Calculated properties

Formula & Space group & Method & Frequency of the most intense Raman mode [cm^-1] & Integrated intensity of the strongest Raman line as a percentage of the total & Scattering efficiency of the strongest Raman line [×10⁻⁹ per cm per sr] & Raman scattering efficiency integrated over the whole spectrum [×10⁻⁹ per cm per sr] & Average high-frequency dielectric constant ε_∞ \\
\hline
orthorhombic NaAg(NO2)2 & Fdd2 & DFT-r2SCAN & 111 & 26 & 680 & 2600 & 2.82 \\